Calculated properties

Calculations on ordered Zn₀.₂₅Cd₀.₇₅S [P4̄3m, no. 215] with Stillinger-Weber (force field) yield an alloy formation enthalpy from the F4̄3m parent compounds ZnS and CdS of 16.88 meV atom⁻¹.